BiLuO₇Si₂ (C2) by PBEsol → formation energy -2.67 eV per atom
Ga₄Ti₃ (Immm) by SG4 → formation energy -0.47 eV per atom
C6H2Br4 (P21/c) by PET-MAD-S 1.6+D3(BJ) (machine-learned potential) → formation energy -0.02 eV per atom
Fe₂InTi₂ (P4/mbm) by PBEsol → formation energy -0.17 eV per atom
La2CoCuGe2 (P-6m2) by PET-OMat-S (machine-learned potential) → formation energy -0.60 eV per atom
HfNiO₆Sr₂ (P4/mmm) by r2SCAN → formation energy -2.74 eV per atom
CuIn4MnSe8 (R3m) by PBEsol → formation energy -0.43 eV per atom
La2RhPt3Pb4 (P-4m2) by BEEF-vdW (remark: doubtful: it includes the strain energy of another functional's geometry) → formation energy -0.44 eV per atom
NTiW (P4/nmm) by SevenNet-l3i5 (machine-learned potential) → formation energy -1.03 eV per atom
ordered Mg₀.₅Cd₀.₅SnO₂ (Cmmm) by HSE06 (remark: doubtful: it includes the strain energy of another functional's geometry) → formation energy -1.13 eV per atom
CdGeLi₂ (Fm-3m) by SevenNet-0 (machine-learned potential) → formation energy -0.28 eV per atom
As₂NbSi₂Ti (P4mm) by rev-vdW-DF2 (remark: doubtful: it includes the strain energy of another functional's geometry) → formation energy -0.63 eV per atom